## glassy InGaZnO4, In atom (bonded to 6 O; 3.66 Å from the defect) at interstitial H (charge -1; as H on metal; nearest metals Zn at 1.8 Å, In at 1.8 Å, In at 2.6 Å, In at 3.2 Å and Ga at 3.3 Å)
LAK on r2SCAN geometries results
remark: such values missed their lab check, which had only other elements; a learned potential made the glass; usually not the lowest form at this charge; includes a lasting rearrangement of the glass
¹¹⁵In NMR quadrupolar coupling parameter C_Q: -318 MHz

## rutile SnO2 in P42/mnm, C on Sn's site
DD-RSH-CAM results
remark: this charge state isn't settled
shortest C–O bond length, q = +2: 1.26 Å
C displacement from the ideal lattice site, charge state +2: 1.24 Å

## diamond cubic Si in Fd-3m, no. 227, In_Si–Zn_Si pair, charge -1, atom: In with 3 Si at 2.52 Å and 1 Zn at 2.85 Å, part of the defect
PBEsol ΔSCF on r2SCAN geometries results
remark: such values missed their lab check, which had only other elements; one k-point can split like atoms by about 0.3 eV; less sure, as charge may have moved towards the hole
In 3d core-level binding energy shift relative to substitutional In on the Si site in charge state -1: 0.56 eV

## the gas-phase dissociative ionization e⁻ + SnCl3(dmae) → SnCl3⁺ + dmae + 2 e⁻, dmae: 2-dimethylaminoethoxo
B2GP-PLYP-D3(BJ)//ωB97X-D3(BJ) results
remark: not checked against measurements
thermochemical threshold at 0 K: 12.57 eV

## P at the Σ5 (210)[001] symmetric tilt grain boundary in fcc Ir, substituting for Ir, 1.21 solute atoms per nm²
PBEsol + Landauer transport results
remark: the same calculation in r2SCAN missed its lab check on pure metals' clean boundaries; may not be converged
change in specific resistance relative to the clean grain boundary: 0.102 fΩ m²
ASR (area-specific resistance): 0.550 fΩ m²
mean electron reflection probability: 53.2 %
Landauer conductance per unit area: 0.9675 ×10¹⁵ S/m²

## amorphous Si3N4 with 4.3 NH2 and 4.3 NH per nm², carrying the product of RuO4 → RuO4* (with new covalent bonds), H2 adsorbed, in-plane cell area 1.16 nm², pressure of the gas 10 Pa
transition-state theory on r2SCAN+rVV10 results
remark: not checked against measurements; one patch of a glass that a learned potential made; the precursor's own reaction is doubtful; the slab has a lower form
log₁₀ of the equilibrium fractional surface coverage of the undissociated molecule at 250 °C, reactions excluded: -7.7

## reaction 2 MoOF4(g) + 3/2 N2H4(g) → Mo(s) + MoO2F2(g) + 3/2 N2(g) + 6 HF(g)
ωB97M-V with measured sublimation enthalpies results
remark: this method missed its lab check
reaction enthalpy at 298 K: -0.87 eV

## the gas-phase dissociation BMe(NMe3) → BMe + NMe3
PBE0-D3(BJ)//ωB97X-D3(BJ) results
remark: not checked against measurements
BDE at 0 K: 0.63 eV

## coincidence interface of Ir(111) with Ti(0001), 16:13 surface cells in registry, relative rotation 13.9°, titanium strained by 2.7% and 2.7%
DFT (r2SCAN) results
remark: not checked against measurements; an idealized interface; the interface's composition is only metastable
W_cl inside Ir (interfacial Ir layer stays attached): 3.47 J/m2

## non-crystalline Ga-Zn oxide of metal composition Ga:Zn = 1:2, Ga atom (bonded to 4 O; 3.92 Å from the defect) at an O vacancy (charge +2; the missing O was bonded to 4 Zn; nearest metals Zn at 2.1 Å, Zn at 2.4 Å, Zn at 2.5 Å, Zn at 2.9 Å and Ga at 3.0 Å)
DFT (r2SCAN) results
remark: such values missed their lab check; a learned potential made the glass; includes a lasting rearrangement of the glass
gallium-71 quadrupolar coupling C_Q: 22.1 MHz
EFG tensor asymmetry: 0.26

## hydroxylated (101) face of α-cristobalite (SiO2) bearing 4.9 Q³ silanols per nm², etch step (*O)SiF3 + MeOH(g) → *OH + SiF3(OCH3)(g) (MeOH breaking the last Si-O back bond; once the site has reacted with 2 HF), in-plane cell area of 1.63 nm²
r2SCAN+rVV10 results
change in perpendicular dipole moment per cell from the starting surface to the end of the step (positive towards the vacuum, any evolved gas removed): 0.25 e Å

## GaEt3 adsorbed on TiN(111), with a full layer of NH in the places of the next N, molecular adsorption, coverage 1.08 nm⁻²
r2SCAN+rVV10 results
remark: an idealized termination
deformation energy of the surface: 0.01 eV
adsorbate deformation energy: 0.02 eV
interaction energy of the deformed adsorbate and surface: -0.86 eV
non-local van der Waals contribution to the adsorption energy: -0.59 eV

## a free-standing (110) film of 6 cation layers cut from tetragonal (P42/nmc) ZrO2, indexed on a 3.6 × 3.6 × 5.2 Å cell, with 2 HF taken up on each face per 26 Å² cell
HSE06 on r2SCAN+rVV10 geometries results
remark: not checked against measurements; sensitive to the arrangement of H
absolute difference in E_vac between the top and bottom surfaces: 0.00 eV
change in ionization potential relative to the bare film (from the bulk VBM, averaged over both surfaces): -0.50 eV

## the reaction SiH3CH3* → SiH2CH3* + H* on Si-terminated C54-TiSi2(111)
r2SCAN+rVV10//rev-vdW-DF2 results
remark: the same calculation in rev-vdW-DF2 missed its lab check; only an estimate, as no saddle converged
E_TS − E_IS, with the adsorbed reactant as initial state: 0.01 eV
E_TS − E(gas-phase reactant): -0.45 eV

## a free-standing (0001) film of 8 cation layers cut from α (corundum, R-3c) Al2O3, indexed on a 4.8 × 4.8 × 13.0 Å cell, with 1 HCl taken up on each face per 20 Å² cell
LDA on r2SCAN+rVV10 geometries results
remark: not checked against measurements
specific surface energy (mean of both faces, relative to the crystal and free HCl at 0 K): 0.37 J/m2
relative energy (bulk R-3c corundum plus free HCl at 0 K taken as zero): 56.5 meV per cation
average adsorption energy E_ads per HCl molecule, referenced to the clean slab (negative if favourable): -2.019 eV

## pair of neutral Ge and Re atoms in vacuum, lowest electronic state found, relative to the separated-atom limit
scalar-relativistic Hartree-Fock results
remark: not checked against measurements; lacks spin-orbit coupling, which matters here
interaction energy ΔE_int at 1 Å: 185.0 eV
interaction energy ΔE_int at 1.1 Å: 118.9 eV
interaction energy ΔE_int at 1.2 Å: 77.93 eV
interaction energy ΔE_int at 1.3 Å: 51.08 eV
interaction energy ΔE_int at 1.4 Å: 33.63 eV
interaction energy ΔE_int at 1.5 Å: 21.99 eV